First-principles data

3C-silicon carbide, +1.5% shear deformation between [001] and [110] | PBE | mean distance to the nearest neighbour 1.888 Å | shortest distance from Si to its first shell of neighbours 1.888 Å | longest distance from Si to its first shell of neighbours 1.905 Å
tetragonal SnMgO2 in P4mm | PBE0@PBE | calculated band gap 3.00 eV
hexagonal WReSe4 in P-6m2 | rev-vdW-DF2 | net magnetic moment 0.07 μB per atom
Nb5N6 in P63/mcm, +3% biaxial strain in the (0001) plane, other dimensions held | r2SCAN | mean distance to the nearest neighbour 2.180 Å | shortest distance from N to its first shell of neighbours 2.167 Å | longest distance from N to its first shell of neighbours 2.236 Å